First-principles data

(110) Al5Rh4Ti surface [P4/mmm], 6.3 Å thick layer | r²SCAN+SOC | computed band gap: 0.00 eV
(11-20) ZnRu4V3 surface [R-3m], 6.3 Å thick layer | HISS | computed band gap: 0.00 eV
(010) Ta3O7F surface [Cmmm], 5.3 Å thick layer | GGA-PBEsol | computed band gap: 2.44 eV
(001) Ag4SiO4 surface [P4_2/n], 9.3 Å thick layer | HSE06 | computed band gap: 1.48 eV
CuHoAs2 [P4/nmm] | HSE12s | computed band gap: 0.00 eV
BiKSeTe [R3m] | GGA-PBEsol | computed band gap: 1.17 eV
(010) AlGaAsSb surface [Pmm2], 6.3 Å thick layer | HSE06 | computed band gap: 0.45 eV
(101) LaMg3Ca2 surface [P4/mmm], 11.1 Å thick layer | HSE12s | computed band gap: 0.00 eV
(11-20) AuLiH2 surface [R-3m], 11.0 Å thick layer | r²SCAN | computed band gap: 1.25 eV
Sc7Co2Se2 [Imm2] | HSE06 | computed band gap: 0.00 eV
PtHf2TiSe8 [P2/m] | N12-SX | computed band gap: 0.54 eV
Cd2BaCs2Se4 [C2/m] | GGA-PBEsol | computed band gap: 1.44 eV